Calculated properties

With RPBE at r2SCAN's lattice, we obtain for the nitrogen–nitrogen complex (N_O–N_O) in β-Ga2O3 (charge 0, at a 3-fold site of O, C2h symmetry) a nitrogen–nitrogen bond distance in the defect centre of 1.538 Å.

With r2SCAN+rVV10, we obtain for an N atom (bonded to N, and to 2 Rh of the surface) of intact adsorbed N2O on bare Rh(111) (coverage 1.01 per nm²) (remark: at best metastable, as a reacted form is lower) a length of the N–N bond of 1.35 Å, an adsorbate–surface N–Rh bond length of 2.03 Å and a z coordinate relative to the highest non-hydrogen atom of the slab without adsorbate of 1.6 Å.